First-principles data

HSE06-D3(BJ)//r²SCAN+rVV10 gives the etch step (*Si)2(*SiCl)SiCl + HCl(g) → (*Si)(*SiCl)SiCl2 + *SiH (HCl breaking the Si-Si back bond; biaxially strained by -2%) on Cl/Si(100)-(2×1) with Cl-Si-Si-Cl dimers (in-plane cell area of 1.14 nm²) (remark: r2SCAN+rVV10 missed its lab check on barriers; a higher saddle may lie on the way; a lower path may exist) an E<sub>a</sub> (from the adsorbed state) of 1.89 eV, a saddle-point energy relative to the separated-reactant asymptote of 1.73 eV, a reverse activation energy of 1.38 eV and an overall forward barrier (maximum energy rise between any two states in reaction order) of 1.89 eV.

HSE06-D3(BJ)//r²SCAN+rVV10 with a CCSD(T) cluster correction predicts that the reaction O-SiHMe2* + H → O-SiHMe(CH2)* + H2 (hydrogen abstraction by a radical; following O-H* + SiH2Me2 → O-SiHMe2* + H2; the grafted Si is bonded to one O of the surface) on α-cristobalite SiO2(101) with 4.9 single silanols per nm² (1.63 nm² cell) (remark: not checked against measurements) has an activation energy E<sub>a</sub> measured from the adsorbed state of 0.53 eV, a saddle-point energy relative to the reactant asymptote of 0.49 eV, a back-reaction barrier from the surface-bound products of 0.58 eV and an overall energy barrier including desorption (largest rise from any state to a subsequent one) of 0.53 eV.

HSE06-D3(BJ)//r²SCAN+rVV10 gives the etch step (*N)2(*NH)SiF + H2O(g) → (*N)2SiF(OH)···*NH2 (H2O adding across the Si-N back bond (to *NH); biaxially strained by +2%) on β-Si<sub>3</sub>N<sub>4</sub>(0001) with NH<sub>2</sub> and NH coverages of 6.0 and 6.0 nm⁻² (in-plane cell area of 1.56 nm²) (remark: r2SCAN+rVV10 missed its lab check on barriers) an E<sub>a</sub> (from the adsorbed state) of 1.64 eV, a saddle-point energy relative to the separated-reactant asymptote of 1.23 eV and a reverse activation energy of 0.62 eV.

rev-vdW-DF2//r²SCAN+rVV10 gives the reaction SiH2Cl* → SiH2* + Cl* (decomposition of an adsorbed fragment; the group's Cl moves to a surface Ge atom that is three or more bonds from its site, and its Si atom bonds to a surface Ge atom that is two bonds from its site) at the two atoms of one dimer (Ge-SiH2Cl and Ge-Cl) on otherwise clean Si(001)-(2×1) with all first-layer atoms being Ge (surface supercell of 2.36 nm²) (remark: r2SCAN+rVV10 missed its lab check on barriers; a state with two lone dangling bonds may have a lower, spin-polarized form) an activation energy barrier (E<sub>a</sub>) of 0.82 eV and a reverse activation energy of 0.20 eV.